Calculated properties

Calculations on the step CH$_3$CH$_2$OH* → CH$_2$CH$_2$OH* + H* on DMBD-precovered Ru(0001) (1.3 DMBD/nm²) (1.59 nm² cell, dmbd: 2,3-dimethylbutadiene) with optB88-vdW//rev-vdW-DF2 (remark: the same calculation in rev-vdW-DF2 missed its lab check on clean surfaces' barriers; any barrier to entering the layer is left out) yield a transition-state energy referenced to the vapour-phase reactant of -0.04 eV.
With optB88-vdW//rev-vdW-DF2, we obtain for the reaction Ir(Me-amd)(CO)2* → Ir(CO)2* + Me-amd* on Ir(111) precovered with 11.2 Al per nm² (1.61 nm² cell, Me-amd: N,N'-dimethylacetamidinate) (remark: the same calculation in rev-vdW-DF2 missed its lab check on clean surfaces' barriers; the surface itself rearranges; the search may have missed a lower arrangement of the layer) a transition-state energy referenced to the vapour-phase reactant of -4.06 eV.
With rev-vdW-DF2, we obtain for the reaction CH3CH2OH* → CH3CHOH* + H* on Rh(111) precovered with 2.5 Me-amd per nm² (1.57 nm² cell, Me-amd: N,N'-dimethylacetamidinate) (remark: this method missed its lab check on clean surfaces' barriers; any barrier to entering the layer is left out) a transition-state energy referenced to the vapour-phase reactant of -0.03 eV.
With r2SCAN+rVV10//rev-vdW-DF2, we obtain for the reaction Al(C2H5)3* → Al(C2H5)2* + C2H5* on Al/Ni-terminated NiAl(110) precovered with 1.2 iPr-amd per nm² (1.64 nm² cell, iPr-amd: N,N'-diisopropylacetamidinate) (remark: the same calculation in rev-vdW-DF2 missed its lab check on clean surfaces' barriers; an earlier saddle may be higher) a transition-state energy referenced to the vapour-phase reactant of -0.69 eV.
With RPBE//rev-vdW-DF2, we obtain for CH$_3$CH$_2$I* → C$_2$H$_5$* + I* on Mo(110) precovered with 2.9 (CH$_3$)$_3$CN/nm² (1.75 nm² cell) (remark: any barrier to entering the layer is left out) a transition-state energy referenced to the vapour-phase reactant of 1.07 eV.
Calculations on the dissociation of adsorbed Si$_3$H$_8$ into adsorbed SiH$_3$SiHSiH$_3$ and H on the Cl-covered, Si-terminated NbSi$_2$(10-12) surface (9.1 Cl nm⁻²) (1.53 nm² cell) with optB88-vdW//rev-vdW-DF2 (remark: the same calculation in rev-vdW-DF2 missed its lab check on clean surfaces' barriers; the layer has a lower arrangement that the search missed; the barrier may be too high, as the path starts above the reactants' lowest state; the surface itself rearranges; the layer rearranges into a higher form than its reference, and a lower one may exist; the search may have missed a lower arrangement of the layer; may include a further rebuilding of the surface) yield a transition-state energy referenced to the vapour-phase reactant of 1.73 eV.
With RPBE//rev-vdW-DF2, we obtain for the elementary step SiH$_2$Cl$_2$* → SiHCl$_2$* + H* on tetragonal WSi$_2$(112) (Si termination) with CO pre-adsorbed at 9.6 per nm² (1.24 nm² cell) (remark: the layer has a lower arrangement that the search missed; the surface itself rearranges; counts from the reactant's rearranged layer; the top may be too high, as its layer is in a higher form than the reactant's; the search may have missed a lower arrangement of the layer; may include a further rebuilding of the surface; the layer is metastable; only an estimate, as no saddle converged) a transition-state energy referenced to the vapour-phase reactant of 2.67 eV.
Calculations on the reaction Al(CH3)2Cl* → Al(CH3)Cl* + CH3* on Al-terminated RuAl(100) precovered with 3.1 (Cp) per nm² (1.61 nm² cell) with optB88-vdW//rev-vdW-DF2 (remark: the same calculation in rev-vdW-DF2 missed its lab check on clean surfaces' barriers; the saddle has no imaginary mode on a rigid slab; any barrier to entering the layer is left out) yield a transition-state energy referenced to the vapour-phase reactant of 0.15 eV.
With r2SCAN+rVV10//rev-vdW-DF2, we obtain for the surface reaction CO(ads) → C(ads) + O(ads) on Si-terminated TaSi$_2$(10-12) with 15.7 Si per nm² preadsorbed (1.53 nm² cell) (remark: the same calculation in rev-vdW-DF2 missed its lab check on clean surfaces' barriers; the layer has a lower arrangement that the search missed; the saddle has no imaginary mode on a rigid slab; the surface itself rearranges; the layer is metastable) a transition-state energy referenced to the vapour-phase reactant of -0.43 eV and a TS energy shift, covered minus clean surface, gas-referenced of -0.05 eV.
Calculations on CO$_2$* dissociation to CO* + O* on the Al/Co termination of CoAl(110), CO-precovered at 6.6 nm⁻² (0.91 nm² cell) with optB88-vdW//rev-vdW-DF2 (remark: the same calculation in rev-vdW-DF2 missed its lab check on clean surfaces' barriers; the layer rearranges into a higher form than its reference, and a lower one may exist; any barrier to entering the layer is left out) yield a transition-state energy referenced to the vapour-phase reactant of -0.40 eV.
With RPBE//rev-vdW-DF2, we obtain for the reaction HCl* → Cl* + H* on Ni-terminated δ-Ni2Si(100) (axes b < a < c) precovered with 3.8 SiCl per nm² (1.05 nm² cell) (remark: any barrier to entering the layer is left out) a transition-state energy referenced to the vapour-phase reactant of -0.03 eV.
With RPBE//rev-vdW-DF2, we obtain for the reaction SiH3Cl* → SiH3* + Cl* on Si-terminated CoSi2(111) precovered with 2.7 Me-amd per nm² (1.49 nm² cell, Me-amd: N,N'-dimethylacetamidinate) (remark: the layer has a lower arrangement that the search missed; any barrier to entering the layer is left out; the saddle is mainly another motion than the bond's breaking) a transition-state energy referenced to the vapour-phase reactant of 1.70 eV.
Calculations on the reaction Zr(N(CH3)2)3(Cp)* → Zr(N(CH3)2)2(Cp)* + N(CH3)2* on Si-terminated ZrSi2(021) (axes c < a < b) with RPBE//rev-vdW-DF2 yield a transition-state energy referenced to the vapour-phase reactant of 0.96 eV.
With optB88-vdW//rev-vdW-DF2, we obtain for CO$_2$* dissociation to CO* + O* on the Ni/Si termination of NiSi(111), CO-precovered at 8.6 nm⁻² (1.16 nm² cell) (remark: the same calculation in rev-vdW-DF2 missed its lab check on clean surfaces' barriers; any barrier to entering the layer is left out) a transition-state energy referenced to the vapour-phase reactant of -0.07 eV.
Calculations on SiH$_2$Cl$_2$* → SiHCl$_2$* + H* on Si-terminated C54-TiSi$_2$(111) with 5.9 I/nm² preadsorbed (1.36 nm² cell) with optB88-vdW//rev-vdW-DF2 (remark: the same calculation in rev-vdW-DF2 missed its lab check on clean surfaces' barriers; the layer has a lower arrangement that the search missed; the surface itself rearranges; counts from the reactant's rearranged layer; the top may be too high, as its layer is in a higher form than the reactant's) yield a transition-state energy referenced to the vapour-phase reactant of 0.69 eV.
With r2SCAN+rVV10//rev-vdW-DF2, we obtain for the reaction Si3H8* → SiH3SiH2* + SiH3* on Ru/Si-terminated CsCl-type RuSi(110) precovered with 7.2 Cl per nm² (0.97 nm² cell) (remark: the same calculation in rev-vdW-DF2 missed its lab check on clean surfaces' barriers; the surface itself rearranges; the layer rearranges into a higher form than its reference, and a lower one may exist; any barrier to entering the layer is left out; only an estimate, as no saddle converged) a transition-state energy referenced to the vapour-phase reactant of -1.55 eV.